Calculations on Na5CuN2 [I4/mmm] (ε_[001] = -0.5%, uniaxial) with DFT (r2SCAN) yield a calculated energy gap of 0.00 eV.
With DFT (r2SCAN), we obtain for Ni4P2O9 [Pnma] a lattice constant a of 8.370 Å, a b-axis lattice constant of 6.272 Å, a c-axis length of 13.12 Å, a ρ of 4.250 g/cc and a mean NN distance of 1.666 Å.